formula, symmetry, case, theory, result
ZrB₂, -, "thin (112̄0)-oriented layer, about 8 Å thick, with Ti for the outermost Zr", rev-vdW-DF2, vacuum work function 4.81 eV
Zr3TiO8, I-42m, "neutral Zr vacancy (8-fold site), 24-atom cell", HSE06, calculated largest E_g near the Fermi energy 2.734 eV; calculated occupied-unoccupied gap 0.000 eV; net spin magnetisation per cell 4 Bohr magnetons; largest single-site spin moment (m_max) 0.578 Bohr magnetons
trigonal ordered MoSSe₀.₅Te₀.₅, "P3m1, trigonal", "neutral V_Se defect (site 2 of 2), 36-atom cell", vdW-DF2, calculated occupied-unoccupied gap 0.000 eV
monoclinic HfVSe₂Te₂, "Pm, monoclinic", -, PBE+D3(BJ), mean density of states in a window of roughly ±0.2 eV centred on E_F 0.475 states/eV per atom; spin polarisation near the Fermi level 59.50 %; largest single-site spin moment (m_max) 1.396 Bohr magnetons